Computed values

an antiparallel bilayer of SnSe2 in AbC CbA stacking, under a vertical pressure of 2 GPa, sites lettered from the bottom, anions in capitals / optB86b-vdW (remark: not checked against measurements; sensitive to the choice of valence shells) / energy (enthalpy) with respect to AbC AcB stacking 245.49 meV per unit cell / vertical distance between the nearest atomic planes of adjacent layers 3.495 Å
midpoint configuration between AbC AcB and AbC BaC in antiparallel-stacked bilayer HfSe2, 8 GPa pressure applied perpendicular to the layers, first letter is the lowest site, anion sites in capitals / r2SCAN+rVV10 (remark: not checked against measurements) / energy (enthalpy) with respect to AbC AcB stacking 60.04 meV per unit cell / vertical distance between the nearest atomic planes of adjacent layers 2.706 Å